Calculated properties

Crystal; Space group; System; Theory; Remark; Result; experiment
GaPO4 (gallium phosphate); I-4, tetragonal; on the lattice of AlPO4; PBE; -; "elastic modulus C33 51.29 GPa; elastic modulus C44 20.39 GPa; Poisson's ratio νH in the Hill approximation 0.179; polycrystalline P-wave velocity 4.242 km s⁻¹; polycrystalline shear wave velocity 2.652 km s⁻¹; ΘD (elastic) 344.2 K"; -
ordered Ga0.5Al0.5P0.25Sb0.75; P-4m2, tetragonal; -; PBEsol; -; "elastic modulus C33 91.09 GPa; elastic modulus C44 39.96 GPa; Poisson's ratio νH in the Hill approximation 0.265; hardness (Vickers, empirical estimate) 4.897 GPa; polycrystalline P-wave velocity 4.701 km s⁻¹; polycrystalline shear wave velocity 2.658 km s⁻¹"; -
tetragonal zirconium dioxide; -; -; PBEsol; -; "elastic modulus C33 311.5 GPa; elastic modulus C44 34.17 GPa; Poisson's ratio νH in the Hill approximation 0.322; polycrystalline P-wave velocity 6.905 km s⁻¹; polycrystalline shear wave velocity 3.536 km s⁻¹; ΘD (elastic) 528.7 K"; "Poisson's ratio 0.31 (tetragonal, TZP ceramic); ZrO2 (phase not stated): longitudinal speed of sound 7.02 km/s (ceramic, sample density 5.70 g/cm3), transverse speed of sound 3660 m/s (ceramic, sample density 5.70 g/cm3)"
GaAlP2; P3m1; -; r2SCAN; -; "elastic modulus C33 193.5 GPa; elastic modulus C44 43.27 GPa; Poisson's ratio νH in the Hill approximation 0.251; hardness (Vickers, empirical estimate) 8.034 GPa; polycrystalline P-wave velocity 7.042 km s⁻¹; polycrystalline shear wave velocity 4.062 km s⁻¹"; -
Al7P3As2Sb2; R3m, rhombohedral; -; PBEsol; -; "elastic modulus C33 139.3 GPa; elastic modulus C44 32.19 GPa; Poisson's ratio νH in the Hill approximation 0.273; hardness (Vickers, empirical estimate) 5.661 GPa; polycrystalline P-wave velocity 5.938 km s⁻¹; polycrystalline shear wave velocity 3.317 km s⁻¹"; -
InGaN2; P3m1; -; LDA; -; "elastic modulus C33 318.3 GPa; elastic modulus C44 59.12 GPa; Poisson's ratio νH in the Hill approximation 0.304; hardness (Vickers, empirical estimate) 10.73 GPa; polycrystalline P-wave velocity 6.139 km s⁻¹; polycrystalline shear wave velocity 3.256 km s⁻¹"; -
Ge3C; P-4m2, tetragonal; -; PBEsol; -; "elastic modulus C33 183.3 GPa; elastic modulus C44 84.56 GPa; hardness (Vickers, empirical estimate) 9.928 GPa; polycrystalline P-wave velocity 5.777 km s⁻¹; polycrystalline shear wave velocity 3.405 km s⁻¹; ΘD (elastic) 438.3 K"; -
ordered Hg0.5Zn0.5S; R3m, rhombohedral; on the lattice of CdZnS2; PBEsol; -; "elastic modulus C33 124.6 GPa; elastic modulus C44 20.07 GPa; Poisson's ratio νH in the Hill approximation 0.360; polycrystalline P-wave velocity 4.003 km s⁻¹; polycrystalline shear wave velocity 1.871 km s⁻¹; ΘD (elastic) 224.1 K"; -
GaBP2; P-6m2, hexagonal; -; LDA; -; "elastic modulus C33 24.55 GPa; elastic modulus C44 7.80 GPa; Poisson's ratio νH in the Hill approximation 0.283"; -
ordered CuGa0.5Al0.5O2; P-3m1, trigonal; -; PBEsol; -; "elastic modulus C33 545.5 GPa; elastic modulus C44 34.24 GPa; Poisson's ratio νH in the Hill approximation 0.320; polycrystalline P-wave velocity 6.859 km s⁻¹; polycrystalline shear wave velocity 3.528 km s⁻¹; ΘD (elastic) 539.0 K"; -
TaN (tantalum nitride); P-6m2, hexagonal; on the lattice of WN; PBEsol; -; "elastic modulus C33 953.3 GPa; elastic modulus C44 301.1 GPa"; -
CdI2-type magnesium iodide; -; -; PBE+D3(BJ); -; "elastic modulus C33 21.97 GPa; elastic modulus C44 5.76 GPa; Poisson's ratio νH in the Hill approximation 0.250"; -
Ag3CuCl2Br2; R-3m, rhombohedral; -; LDA; -; "elastic modulus C33 91.80 GPa; elastic modulus C44 22.20 GPa"; -
InTe (indium monotelluride); P63/mmc, hexagonal; -; LDA; -; "elastic modulus C33 43.21 GPa; elastic modulus C44 10.47 GPa"; -
InBP2; R3m, rhombohedral; -; r2SCAN; -; "elastic modulus C33 256.5 GPa; elastic modulus C44 51.10 GPa; Poisson's ratio νH in the Hill approximation 0.259; hardness (Vickers, empirical estimate) 7.755 GPa; polycrystalline P-wave velocity 6.082 km s⁻¹; polycrystalline shear wave velocity 3.471 km s⁻¹"; -
ordered Si1.5Ge0.5C; P3m1, trigonal; -; GFN1-xTB (tight binding); doubtful: it relaxed to a cell whose proportions differ from the given one's by over 8%; "elastic modulus C33 315.3 GPa; elastic modulus C44 63.65 GPa"; -
ordered Hf0.2Zr0.8N; I4/m, tetragonal; -; revPBE; -; "elastic modulus C33 501.1 GPa; elastic modulus C44 115.9 GPa; Poisson's ratio νH in the Hill approximation 0.248; polycrystalline P-wave velocity 7.178 km s⁻¹; polycrystalline shear wave velocity 4.156 km s⁻¹; ΘD (elastic) 595.7 K"; -
ordered Cs0.5Rb0.5F; P4/mmm, tetragonal; -; PBE+D3; -; "elastic modulus C33 52.07 GPa; elastic modulus C44 9.54 GPa"; -
beta-germanium nitride; -; -; PBE; -; "elastic modulus C33 385.4 GPa; elastic modulus C44 65.67 GPa; Poisson's ratio νH in the Hill approximation 0.303; hardness (Vickers, empirical estimate) 11.90 GPa; polycrystalline P-wave velocity 7.399 km s⁻¹; polycrystalline shear wave velocity 3.930 km s⁻¹"; Ge3N4 (γ, spinel, Fd-3m): Vickers hardness 28 GPa
Mg2PBr; R3m, rhombohedral; on the lattice of Mg2PI; PBE+D3(BJ); -; "elastic modulus C33 3.10 GPa; elastic modulus C44 4.71 GPa; Poisson's ratio νH in the Hill approximation 0.239; polycrystalline P-wave velocity 3.100 km s⁻¹; polycrystalline shear wave velocity 1.816 km s⁻¹; ΘD (elastic) 195.0 K"; -
ordered Cd0.5Zn0.5Se; P-4m2, tetragonal; -; r2SCAN; -; "elastic modulus C33 78.31 GPa; elastic modulus C44 29.01 GPa; Poisson's ratio νH in the Hill approximation 0.337; polycrystalline P-wave velocity 3.978 km s⁻¹; polycrystalline shear wave velocity 1.972 km s⁻¹; ΘD (elastic) 223.7 K"; -
Au6CdZrSe6; R3; -; PBEsol; -; "elastic modulus C33 39.17 GPa; elastic modulus C44 14.62 GPa; Poisson's ratio νH in the Hill approximation 0.286; polycrystalline P-wave velocity 1.750 km s⁻¹; polycrystalline shear wave velocity 0.958 km s⁻¹; ΘD (elastic) 109.9 K"; -
Cu2ScGaO4; P-3m1, trigonal; -; PBEsol; -; "elastic modulus C33 446.1 GPa; elastic modulus C44 23.91 GPa; Poisson's ratio νH in the Hill approximation 0.352; polycrystalline P-wave velocity 6.458 km s⁻¹; polycrystalline shear wave velocity 3.086 km s⁻¹; ΘD (elastic) 454.8 K"; -
ordered Sc0.8Ga0.2N; R-3m, rhombohedral; -; PBEsol; -; "elastic modulus C33 435.0 GPa; elastic modulus C44 116.0 GPa; Poisson's ratio νH in the Hill approximation 0.243; polycrystalline P-wave velocity 8.945 km s⁻¹; polycrystalline shear wave velocity 5.214 km s⁻¹; ΘD (elastic) 779.3 K"; -